Within r²SCAN, wolframite-type ScTaO4 (P2/c) is found to have an energy given off on taking up solid Si of 0.74 eV per Si atom and a mass that the first step takes up as Si of 17.9 %.
Within r²SCAN, 6H-Ba₄Ta₂O₉ (P6₃/m) is found to have an energy given off on taking up solid Si of 1.34 eV per Si atom and a mass that the first step takes up as Si of 5.9 %.
Y₄Rh₄Si₇ (Cmcm) (species: Si) was studied in r²SCAN, where its energy given off on taking up solid Si equals 0.23 eV per Si atom and its mass that the first step takes up as Si equals 2.9 %.
Within r²SCAN, YbTaO₄ (P2/c) is found to have an energy given off on taking up solid Si of 1.52 eV per Si atom and a mass that the first step takes up as Si of 2.0 %.
Gd2Ti2O7 (Fd-3m) was studied in r²SCAN, where its energy given off on taking up solid Si equals 0.47 eV per Si atom and its mass that the first step takes up as Si equals 3.0 %.
Within r²SCAN, double perovskite Sr₂GdNbO₆ is found to have an energy given off on taking up solid Si of 1.50 eV per Si atom and a mass that the first step takes up as Si of 5.9 %.